| crystal | system | method | remark | log₁₀(r(TiN(100))/r(SiO2)), T = 150 °C | log₁₀(r(TiN(100))/r(SiO2)), T = 250 °C |
|---|---|---|---|---|---|
| bare TiN(100) versus amorphous SiO2 with 4.1 OH per nm² | initial uptake of ZrCl4 after the inhibitor (dimethylamino)trimethylsilane (100 Pa; a full layer wherever it stays), precursor partial pressure 10 Pa | transition-state theory on r2SCAN+rVV10 (no better than guessing on published processes) | this method missed its lab check on sticking probabilities; first steps on ideal surfaces, not a film's selectivity; one patch of a glass that a learned potential made; the slab has a lower form; this approach missed its lab check on selectivity; uptake on SiO2 may be too high; uptake on TiN(100) may be too high | 12.6 | 11.2 |